DFT results

Mg₂HgO₃ (No. 15) / PBEsol / polycrystalline shear modulus in the Voigt-Reuss-Hill approximation: 53.36 GPa / isotropic Young's modulus in the Voigt–Reuss–Hill (VRH) scheme: 142.1 GPa / Voigt-Reuss-Hill Poisson ratio ν_VRH: 0.331 / longitudinal wave speed cL in a polycrystal: 5.358 km/s / vt (polycrystal): 2.692 km/s / ΘD (elastic): 402.1 K